According to r2SCAN+rVV10, HBr/anatase-TiO$_2$(001) (coverage 5.5 nm⁻², clean starting surface) (1.28 nm² surface cell) (remark: a rebuilt layer, which a real surface needn't reach; from a provisional projection; the starting surface has a lower form) has a mean ICOHP of the intact back bonds to O before the modification (surface Ti bonded to 1 Br of the added atoms) of -4.60 eV and a mean ICOHP of the intact back bonds to O after the modification (surface Ti bonded to 1 Br of the added atoms) of -4.43 eV. According to r2SCAN+rVV10, TiO$_2$-terminated tetragonal SrTiO$_3$(001), initially bare, with 5.0 O per nm² each replaced by 2 Cl (1.21 nm² surface cell) (remark: a rebuilt layer, which a real surface needn't reach; from a provisional projection) has a mean ICOHP of the intact back bonds to O before the modification (surface Sr bonded to 1 Cl of the added atoms) of -0.58 eV and a mean ICOHP of the intact back bonds to O after the modification (surface Sr bonded to 1 Cl of the added atoms) of -0.49 eV.